## Cmcm YSi(001) on I-42m Cu2ZnGeS4(001)
r2SCAN+rVV10 results
remark: this method failed a lab check: work of separation
work of separation W$_{sep}$: 1.63 J m⁻²

## P42/mnm MgF2(100) on Fm-3m NaBr(100)
r2SCAN+rVV10 results
work of separation W$_{sep}$: 0.225 J m⁻²
minimum interfacial distance: 2.33 Å
interface dipole barrier: -0.0417 eV

## Fm$\bar{3}$m AcH$_{2}$(111) on top of Fm$\bar{3}$m Cu(111)
r2SCAN+rVV10 results
work of separation W$_{sep}$: 2.01 J m⁻²
minimum interfacial distance: 1.75 Å
Φ(film) − Φ(substrate): -2.73 eV

## Amm2 BaTiO$_{3}$(010) on top of P$\bar{4}$m2 InGaP$_{2}$(100) [zincblende (110)]
r2SCAN+rVV10 results
work of separation W$_{sep}$: 1.17 J m⁻²
minimum interfacial distance: 2.21 Å
interface dipole barrier: -1.69 eV